Simulation summary

gaseous Ta(NH2)5, name: pentaamidotantalum
functional: G0W0@ωB97X-D3(BJ)//ωB97X-D3(BJ)
remark: not checked against measurements
negative of the energy of occupied level 1 relative to vacuum, counted from the highest, degenerate levels grouped: 8.5 eV
negative of the energy of occupied level 2 relative to vacuum, counted from the highest, degenerate levels grouped: 9.3 eV
negative of the energy of occupied level 3 relative to vacuum, counted from the highest, degenerate levels grouped: 9.5 eV
negative of the energy of occupied level 4 relative to vacuum, counted from the highest, degenerate levels grouped: 9.8 eV
negative of the energy of occupied level 5 relative to vacuum, counted from the highest, degenerate levels grouped: 11.5 eV
negative of the energy of occupied level 6 relative to vacuum, counted from the highest, degenerate levels grouped: 12.6 eV

gaseous Y(OH)2, name: dihydroxoyttrium
functional: G0W0@ωB97X-D3(BJ)//ωB97X-D3(BJ)
remark: not checked against measurements
negative of the energy of occupied level 1 relative to vacuum, counted from the highest, degenerate levels grouped: 5.8 eV
negative of the energy of occupied level 2 relative to vacuum, counted from the highest, degenerate levels grouped: 11.3 eV
negative of the energy of occupied level 3 relative to vacuum, counted from the highest, degenerate levels grouped: 11.5 eV
negative of the energy of occupied level 4 relative to vacuum, counted from the highest, degenerate levels grouped: 15.4 eV
negative of the energy of occupied level 5 relative to vacuum, counted from the highest, degenerate levels grouped: 16.1 eV
negative of the energy of occupied level 6 relative to vacuum, counted from the highest, degenerate levels grouped: 28.6 eV

gaseous CHF2I, name: difluoroiodomethane
functional: G0W0@ωB97X-D3(BJ)//ωB97X-D3(BJ)
negative of the energy of occupied level 1 relative to vacuum, counted from the highest, degenerate levels grouped: 10.4 eV
negative of the energy of occupied level 2 relative to vacuum, counted from the highest, degenerate levels grouped: 10.4 eV
negative of the energy of occupied level 3 relative to vacuum, counted from the highest, degenerate levels grouped: 12.4 eV
negative of the energy of occupied level 4 relative to vacuum, counted from the highest, degenerate levels grouped: 15.5 eV
negative of the energy of occupied level 5 relative to vacuum, counted from the highest, degenerate levels grouped: 15.6 eV
negative of the energy of occupied level 6 relative to vacuum, counted from the highest, degenerate levels grouped: 16.3 eV

gaseous YBr2, name: yttrium dibromide
functional: G0W0@ωB97X-D3(BJ)//ωB97X-D3(BJ)
remark: not checked against measurements
negative of the energy of occupied level 1 relative to vacuum, counted from the highest, degenerate levels grouped: 6.8 eV
negative of the energy of occupied level 2 relative to vacuum, counted from the highest, degenerate levels grouped: 10.8 eV
negative of the energy of occupied level 3 relative to vacuum, counted from the highest, degenerate levels grouped: 10.9 eV
negative of the energy of occupied level 4 relative to vacuum, counted from the highest, degenerate levels grouped: 11.2 eV
negative of the energy of occupied level 5 relative to vacuum, counted from the highest, degenerate levels grouped: 11.9 eV
negative of the energy of occupied level 6 relative to vacuum, counted from the highest, degenerate levels grouped: 23.2 eV

gaseous AuCl(PH3), name: chloro(phosphine)gold
functional: G0W0@ωB97X-D3(BJ)//ωB97X-D3(BJ)
remark: not checked against measurements
negative of the energy of occupied level 1 relative to vacuum, counted from the highest, degenerate levels grouped: 9.7 eV
negative of the energy of occupied level 2 relative to vacuum, counted from the highest, degenerate levels grouped: 10.3 eV
negative of the energy of occupied level 3 relative to vacuum, counted from the highest, degenerate levels grouped: 11.4 eV
negative of the energy of occupied level 4 relative to vacuum, counted from the highest, degenerate levels grouped: 11.5 eV
negative of the energy of occupied level 5 relative to vacuum, counted from the highest, degenerate levels grouped: 12.4 eV
negative of the energy of occupied level 6 relative to vacuum, counted from the highest, degenerate levels grouped: 15.1 eV

gaseous ZnCl(NEtMe), name: chloro(ethylmethylamido)zinc
functional: G0W0@ωB97X-D3(BJ)//ωB97X-D3(BJ)
negative of the energy of occupied level 1 relative to vacuum, counted from the highest, degenerate levels grouped: 8.2 eV

gaseous C2N2, name: cyanogen
functional: G0W0@ωB97X-D3(BJ)//ωB97X-D3(BJ)
negative of the energy of occupied level 1 relative to vacuum, counted from the highest, degenerate levels grouped: 13.6 eV
negative of the energy of occupied level 2 relative to vacuum, counted from the highest, degenerate levels grouped: 14.9 eV
negative of the energy of occupied level 3 relative to vacuum, counted from the highest, degenerate levels grouped: 15.3 eV
negative of the energy of occupied level 4 relative to vacuum, counted from the highest, degenerate levels grouped: 15.9 eV

gaseous GaH2(NEt2), name: (diethylamido)dihydridogallium
functional: G0W0@ωB97X-D3(BJ)//ωB97X-D3(BJ)
negative of the energy of occupied level 1 relative to vacuum, counted from the highest, degenerate levels grouped: 8.4 eV

gaseous OsF2, name: osmium difluoride
functional: G0W0@ωB97X-D3(BJ)//ωB97X-D3(BJ)
remark: not checked against measurements
negative of the energy of occupied level 1 relative to vacuum, counted from the highest, degenerate levels grouped: 9.3 eV
negative of the energy of occupied level 2 relative to vacuum, counted from the highest, degenerate levels grouped: 10.5 eV
negative of the energy of occupied level 3 relative to vacuum, counted from the highest, degenerate levels grouped: 10.9 eV
negative of the energy of occupied level 4 relative to vacuum, counted from the highest, degenerate levels grouped: 11.4 eV
negative of the energy of occupied level 5 relative to vacuum, counted from the highest, degenerate levels grouped: 12.3 eV
negative of the energy of occupied level 6 relative to vacuum, counted from the highest, degenerate levels grouped: 14.2 eV

gaseous Mo(O)HCl, name: chlorohydridooxomolybdenum
functional: G0W0@ωB97X-D3(BJ)//ωB97X-D3(BJ)
remark: not checked against measurements
negative of the energy of occupied level 1 relative to vacuum, counted from the highest, degenerate levels grouped: 9.8 eV
negative of the energy of occupied level 2 relative to vacuum, counted from the highest, degenerate levels grouped: 10.0 eV
negative of the energy of occupied level 3 relative to vacuum, counted from the highest, degenerate levels grouped: 11.7 eV
negative of the energy of occupied level 4 relative to vacuum, counted from the highest, degenerate levels grouped: 12.2 eV
negative of the energy of occupied level 5 relative to vacuum, counted from the highest, degenerate levels grouped: 12.3 eV
negative of the energy of occupied level 6 relative to vacuum, counted from the highest, degenerate levels grouped: 12.7 eV

gaseous TiH(NHMe)3, name: hydridotris(methylamido)titanium
functional: G0W0@ωB97X-D3(BJ)//ωB97X-D3(BJ)
remark: not checked against measurements
negative of the energy of occupied level 1 relative to vacuum, counted from the highest, degenerate levels grouped: 9.0 eV
negative of the energy of occupied level 2 relative to vacuum, counted from the highest, degenerate levels grouped: 9.0 eV
negative of the energy of occupied level 3 relative to vacuum, counted from the highest, degenerate levels grouped: 9.5 eV
negative of the energy of occupied level 4 relative to vacuum, counted from the highest, degenerate levels grouped: 11.8 eV
negative of the energy of occupied level 5 relative to vacuum, counted from the highest, degenerate levels grouped: 11.8 eV
negative of the energy of occupied level 6 relative to vacuum, counted from the highest, degenerate levels grouped: 14.0 eV

gaseous Mg(NH2)(NHtBu), name: amido(tert-butylamido)magnesium
functional: G0W0@ωB97X-D3(BJ)//ωB97X-D3(BJ)
negative of the energy of occupied level 1 relative to vacuum, counted from the highest, degenerate levels grouped: 8.0 eV